TASK predicts that Ge_3≡Ge• plus F near the Ge(001) interface with nitrided GeO2 (d_int = 0.9 Å (in Ge, from interface #2)) (remark: one site in one model; shallow levels aren't counted; a lower structure may be missing) has a most stable charge state over the full Ge bandgap of 0.00 e.